An atomically thin sheet of ZnSnS2 (two monolayers in the same orientation, sulfur above sulfur) was studied in HSE06, where its calculated band gap equals 0.00 eV. CMo2 [P-3m1] was studied in HSE06, where its calculated band gap equals 0.00 eV. In the lab, CMo2 (hexagonal, L'3 type, P63/mmc) shows a band gap of 0 eV (a metal, no gap).